Computed values

Al2GaN4Sc (space group #65), uniaxially strained by +1.5% along [100] | HSE06 | longest Al bond length in the first coordination shell: 2.127 Å | mean lateral strain ε_lat: -0.308 %
Al4SiC4 (space group P63mc), +1.5% uniaxial strain along [11-20] | r2SCAN (remark: doubtful: a label or description may not fit the structure that was computed) | longest Al bond length in the first coordination shell: 2.167 Å
AlBNP (space group #26) | r2SCAN | longest Al bond length in the first coordination shell: 1.908 Å
AlO4P (space group #4), +2.4% (001) biaxial strain | HSE06 | longest Al bond length in the first coordination shell: 1.736 Å | εzz (z normal to the (001) plane): -0.616 %